{"compound": "Mg5Pd4Zn4", "space_group": "I4/m", "method": "r²SCAN", "plasma frequency [eV]": 5.80, "rms Fermi velocity [×10⁵ m/s]": 8.59, "resistivity times mean free path [×10⁻¹⁶ Ω m²]": 13.4, "lowest plasma frequency [eV]": 5.47, "highest plasma frequency [eV]": 6.41, "resistivity times mean free path along best axis [×10⁻¹⁶ Ω m²]": 11.3}
{"compound": "Rb6SeI2Br2", "space_group": "C2/m", "method": "r²SCAN+rVV10", "electrons per atom (filled shells, Br 4p)": 5.8, "band centre from the valence band top (filled shells, Br 4p) [eV]": -2.76}
{"compound": "Cr2Nb4Si5", "space_group": "Ibam", "method": "r²SCAN", "states at the Fermi level per eV per atom of its element (Nb 4d)": 0.83, "states at the Fermi level per eV per atom of its element (Cr 3d)": 0.95, "states at the Fermi level per eV per atom of its element (Si 3p)": 0.11}
{"compound": "KVO(SO4)2", "space_group": "P212121", "method": "HSE06", "calculated band gap [eV]": 3.2}
{"compound": "RuGdB2", "space_group": "Pnma", "method": "r²SCAN", "log moment slope with log volume": 0.30, "hydrostatic bulk modulus [GPa]": 182}
{"compound": "SnAlCaH", "space_group": "P3m1", "method": "r²SCAN", "formation energy [eV per atom]": -0.4}
{"compound": "Ru5MnY2B2", "space_group": "P4/mbm", "method": "r²SCAN", "nearest neighbours (Ru–B) [Å]": 2.23, "nearest neighbours (Mn–Ru) [Å]": 2.67, "nearest neighbours (Y–B) [Å]": 2.71}
{"compound": "Sn2In4Sr3", "space_group": "C2/m", "method": "r²SCAN", "resistivity times mean free path along worst axis [×10⁻¹⁶ Ω m²]": 100}